Simulation summary

With DFT (r2SCAN), we obtain for an O atom (bonded to 3 In, 1 Ga and 1 Zn; 3.94 Å from the defect) at an O vacancy (charge +2; the missing O was bonded to 1 In, 1 Ga and 2 Zn; nearest metals Zn at 1.9 Å, Ga at 2.1 Å, Zn at 2.5 Å, In at 3.0 Å and Ga at 3.1 Å) in amorphous InGaZnO4 (remark: not checked against measurements; a learned potential made the glass; without the cell's charged background, about 0.2 eV higher per unit of positive charge; with the core hole its sign may differ) an initial-state O 1s core-level shift (CLS) from the mean O binding energy in the defect-free film of -0.09 eV and an initial-state oxygen 1s core-electron binding energy minus that of the same atom without the defect of -0.19 eV.